Computed values

Formula, Symmetry, Method, Remark, E_form [eV per atom]
monoclinic Ag1 C2 Cu1 N2 O2, "C2/m, No. 12", MACE-MPA-0+D3(BJ) (machine-learned potential), doubtful: it relaxed to a cell whose proportions differ from the given one's by over 8%, 0.3
rhombohedral N1 P1 Sc2, "R3̄m, No. 166", SCAN, -, -1.8
orthorhombic Cu1 Mg1, "Cmcm, No. 63", DFT-LDA, -, 0.0
cubic Cu1 Ru1 Sn1 Zn1, "F4̄3m, No. 216", GGA-PBEsol, -, 0.0